Q: What does r²SCAN on an unrelaxed geometry taken from a crystal give for gaseous Mn(C11H21Si2)2 (C11H21Si2 has SMILES C[Si](C)(C)c1cc[c-]([Si](C)(C)C)c1) (from the crystal, s.g. P21/c, 4 f.u./primitive cell)?
A: The energy difference E(S = 3/2) minus E(S = 5/2) is 90 kJ/mol and the energy difference E(S = 1/2) minus E(S = 5/2) is 111 kJ/mol.